Simulation summary

1. Ga2Te2S [Cc]: DFT-PBE (remark: doubtful: the cell and its end members may not have kept one structure) mixing enthalpy with respect to Cc Ga2S3 and Cc Ga2Te3 26.68 meV/atom